Simulation summary

At the r2SCAN+rVV10 level, P212121 BeO2H2(001) on P4/nmm AgLaOS(001) shows an interface dipole of -0.519 eV.